Within DFT-PBEsol, In3AlPAs3 (Cm) is found to have a volume of 26.0 Å³/atom.

Rb2ZrClI2Br3 (Fmm2) was studied in DFT (LDA), where its volume equals 32.9 Å³/atom.

cubic TaNi4Cu (No. 216) was studied in r²SCAN+SOC, where its volume equals 11.7 Å³/atom.

trigonal ordered CdBe2S1.5Se1.5 (No. 156) was studied in PET-MAD-S 1.6 (machine-learned potential), where its volume equals 19.2 Å³/atom.

Ti2As (P4/nmm) was studied in DFT-PBEsol, where its volume equals 15.4 Å³/atom.

Within DFT-r2SCAN, Nb2AlC (R-3m) is found to have a volume of 14.8 Å³/atom.

TaWMo4 (Cmmm) (-1% biaxial strain in the (010) plane) was studied in PET-OMat-S (machine-learned potential), where its volume equals 16.0 Å³/atom.

Within rVV10, monoclinic ordered TiS1.5Se0.5 (No. 12) is found to have a volume of 20.4 Å³/atom.

Within DFT-r2SCAN, hexagonal EuIr3B2 (No. 191) is found to have a volume of 13.6 Å³/atom.

GeSi6C (R3m) was studied in DFT-PBEsol, where its volume equals 18.0 Å³/atom.

Within SevenNet-l3i5 (machine-learned potential), rhombohedral Ni3C is found to have a volume of 9.8 Å³/atom.

tetragonal TiTa2Si2 (No. 127) was studied in r²SCAN+rVV10, where its volume equals 15.3 Å³/atom.